Computed values

At the DFT-r2SCAN level, B<sub>0.43</sub>Si<sub>0.32</sub>K<sub>0.25</sub>O<sub>1.41</sub> glass (remark: a learned potential made the glass) shows a DC dielectric constant of 5.52.
At the DFT-r2SCAN level, Ge<sub>0.32</sub>Te<sub>0.2</sub>S<sub>0.48</sub> glass (remark: a learned potential made the glass) shows a DC dielectric constant of 10.6.
At the DFT-r2SCAN level, In<sub>0.53</sub>Sn<sub>0.47</sub>O<sub>1.73</sub> glass (remark: a learned potential made the glass) shows a DC dielectric constant of 15.9.
At the DFT-r2SCAN level, amorphous Si52Al48 oxynitride with 50% N (remark: a learned potential made the glass) shows a DC dielectric constant of 9.09.
According to DFT-r2SCAN, H-N-C-Si glass (20 at.% N, 15 at.% C and 15 at.% Si, balance H, ρ = 2.302 g/cm³) (remark: a learned potential made the glass) has a DC dielectric constant of 6.13.
According to DFT-r2SCAN, Ag<sub>0.15</sub>Ge<sub>0.27</sub>S<sub>0.58</sub> glass (remark: a learned potential made the glass) has a DC dielectric constant of 10.5.
At the DFT-r2SCAN level, silicon magnesium oxynitride glass (Mg/(Si+Mg) = 0.05, N/(N+O) = 0.17) (remark: a learned potential made the glass) shows a DC dielectric constant of 5.04.
According to DFT-r2SCAN, As–Se–S glass (20 at.% As, 50 at.% Se and 30 at.% S) (remark: a learned potential made the glass) has a DC dielectric constant of 8.38.
At the DFT-r2SCAN level, Si<sub>0.4</sub>Y<sub>0.36</sub>Al<sub>0.24</sub>O<sub>1.7</sub> glass (remark: a learned potential made the glass) shows a DC dielectric constant of 9.85.
According to DFT-r2SCAN, Ga<sub>0.52</sub>In<sub>0.48</sub>O<sub>x</sub> glass (remark: a learned potential made the glass) has a DC dielectric constant of 13.7.
At the DFT-r2SCAN level, Zn<sub>0.56</sub>Si<sub>0.3</sub>W<sub>0.14</sub>O<sub>1.58</sub> glass (remark: a learned potential made the glass) shows a DC dielectric constant of 10.4.
According to DFT-r2SCAN, Nb<sub>0.5</sub>La<sub>0.29</sub>Hf<sub>0.21</sub>O<sub>2.105</sub> glass (remark: a learned potential made the glass) has a DC dielectric constant of 21.8.
At the DFT-r2SCAN level, La<sub>0.5</sub>Ti<sub>0.26</sub>Nb<sub>0.24</sub>O<sub>1.87</sub> glass (remark: a learned potential made the glass) shows a DC dielectric constant of 24.2.
At the DFT-r2SCAN level, Sn<sub>0.14</sub>Ge<sub>0.5</sub>Sb<sub>0.05</sub>S<sub>0.31</sub> glass (remark: a learned potential made the glass) shows a DC dielectric constant of 29.4.
At the DFT-r2SCAN level, amorphous Si64Y28Al8 oxide (remark: a learned potential made the glass) shows a DC dielectric constant of 7.86.
At the DFT-r2SCAN level, Si<sub>0.57</sub>K<sub>0.3</sub>B<sub>0.13</sub>O<sub>1.485</sub> glass (remark: a learned potential made the glass) shows a DC dielectric constant of 5.49.
According to DFT-r2SCAN, silicon yttrium aluminum oxynitride glass (Y/(Si+Y+Al) = 0.23, Al/(Si+Y+Al) = 0.05, N/(N+O) = 0.43) (remark: a learned potential made the glass) has a DC dielectric constant of 9.79.
At the DFT-r2SCAN level, amorphous Ge26Se52S22 (remark: a learned potential made the glass) shows a DC dielectric constant of 6.99.
At the DFT-r2SCAN level, Al<sub>0.48</sub>Si<sub>0.3</sub>B<sub>0.22</sub>O<sub>1.65</sub> glass (remark: a learned potential made the glass) shows a DC dielectric constant of 5.30.
At the DFT-r2SCAN level, amorphous Si58B32P10 oxide (remark: a learned potential made the glass) shows a DC dielectric constant of 3.69.
At the DFT-r2SCAN level, silicon aluminum oxynitride glass (Al/(Si+Al) = 0.35, N/(N+O) = 0.22) (remark: a learned potential made the glass) shows a DC dielectric constant of 6.47.
According to DFT-r2SCAN, amorphous Ti51Ge49 oxide (remark: a learned potential made the glass) has a DC dielectric constant of 13.1.
At the DFT-r2SCAN level, Zn<sub>0.74</sub>W<sub>0.2</sub>In<sub>0.06</sub>O<sub>1.43</sub> glass (remark: a learned potential made the glass) shows a DC dielectric constant of 13.7.
At the DFT-r2SCAN level, Ti<sub>0.91</sub>Si<sub>0.09</sub>O<sub>2</sub> glass (remark: a learned potential made the glass) shows a DC dielectric constant of 29.8.